cubic Y2O3 in Ia-3, C on O's site next to a vacancy of O, in the lowest form on its migration path by HSE06 (remark: a rival form or path lies close; not checked against measurements) → relaxation volume at charge -2, Fermi level at the top of the valence band 11.7 Å3, relaxation volume (charge state -2, electron reservoir at the CBM) 2.4 Å3
wurtzite AlN, Mg-Ge pair (MgAl–GeAl), most favourable atomic arrangement for each defect charge by r2SCAN (remark: not checked against measurements) → relaxation volume in charge state 0 5.1 Å3, slope of the defect formation energy versus biaxial strain in the (001) plane (tensile positive) for charge state 0 -106 meV/%, rate of change of the formation energy with uniaxial-stress tensile strain along [100], q = 0, lowest value over orientations -42 meV/%, strain derivative of the defect formation energy for uniaxial stress along [100] (tensile strain positive), charge state 0, maximum over defect orientations -36 meV/%
c-Si, S-Pt pair (SSi–PtSi), most favourable atomic arrangement for each defect charge by HSE06 → relaxation volume at charge +2, Fermi level at the top of the valence band -3.7 Å3, relaxation volume (charge state +2, electron reservoir at the CBM) -9.4 Å3, formation energy shift per percent of tensile biaxial (001) strain, q = +2, at EF = EV 28 meV/%, rate of change of the formation energy with uniaxial-stress tensile strain along [110], q = +2, Fermi energy at the valence band edge, lowest value over orientations -52 meV/%, upper limit over orientations of the formation energy vs. tensile strain slope, uniaxial stress along [110], charge +2, Fermi energy at the valence band edge 78 meV/%
zinc-blende BN, Pt in an interstitial position (Ptᵢ), in the lowest-energy configuration along its migration path by HSE06 (remark: not checked against measurements) → relaxation volume in charge state 0 23.7 Å3
NiSi in Pnma, Oᵢ diffusion, highest saddle point on the [010] migration path, O adjacent to 2 Si and 2 Ni by r2SCAN (remark: rough, from a coarse k-mesh) → relaxation volume 10.4 Å3
sphalerite ZnSe, Mn atom occupying a Zn lattice site (MnZn), most favourable atomic arrangement for each defect charge by r2SCAN (remark: not checked against measurements) → relaxation volume in charge state 0 4.9 Å3, slope of the defect formation energy versus biaxial strain in the (001) plane (tensile positive) for charge state 0 -17 meV/%, slope of defect formation energy vs. axial tensile strain, uniaxial stress in the [110] direction, q = 0 -8 meV/%
WSi₂ in I4/mmm, missing Si atom (VSi) by r2SCAN → relaxation volume in a 300-site supercell -2.8 Å3
cubic Sc2O3 in Ia-3, Al on Sc's site next to Zr on Sc's site, in its lowest form at each charge by HSE06 (remark: not checked against measurements) → relaxation volume at charge -1, Fermi level at the top of the valence band -2.4 Å3, relaxation volume (charge state -1, electron reservoir at the CBM) -3.7 Å3, min. slope of formation energy vs. (001) biaxial tensile strain across orientational variants of the defect, q = -1, EF = VBM 23 meV/%, max. slope of formation energy vs. (001) biaxial tensile strain across orientational variants of the defect, q = -1, EF = VBM 39 meV/%, rate of change of the formation energy with uniaxial-stress tensile strain along [110], q = -1, Fermi energy at the valence band edge, lowest value over orientations -17 meV/%, upper limit over orientations of the formation energy vs. tensile strain slope, uniaxial stress along [110], charge -1, Fermi energy at the valence band edge 34 meV/%
wurtzite ZnO in P6₃mc, Pb atom occupying a Zn lattice site (PbZn), most favourable atomic arrangement for each defect charge by HSE06 (remark: not checked against measurements) → relaxation volume at charge +1, Fermi level at the top of the valence band 13.9 Å3, relaxation volume (charge state +1, electron reservoir at the CBM) 16.5 Å3, formation energy shift per percent of tensile biaxial (001) strain, q = +1, at EF = EV -148 meV/%, first derivative of the defect formation energy with respect to tensile strain, [100] uniaxial stress, q = +1, Fermi level pinned at the top of the valence band -42 meV/%
c-BAs, Cr in an interstitial position (Crᵢ), in the lowest-energy configuration along its migration path by HSE06 (remark: not checked against measurements) → relaxation volume at charge +1, Fermi level at the top of the valence band 15.1 Å3, relaxation volume (charge state +1, electron reservoir at the CBM) 14.1 Å3
zinc-blende InP in F-43m, S on P's site next to a vacancy of P, in the lowest form on its migration path by PBEsol (remark: the pair may not be bound; the same calculation in r2SCAN missed its lab check) → relaxation volume at charge +2, Fermi level at the top of the valence band -5.3 Å3, relaxation volume (charge state +2, electron reservoir at the CBM) 20.4 Å3
Si2N2O in Cmc21, B on Si's site next to F on O's site, in its lowest form at each charge by r2SCAN (remark: not checked against measurements) → relaxation volume in charge state 0 -2.7 Å3, slope of the defect formation energy versus biaxial strain in the (001) plane (tensile positive) for charge state 0 -30 meV/%, slope of defect formation energy vs. axial tensile strain, uniaxial stress in the [100] direction, q = 0 -58 meV/%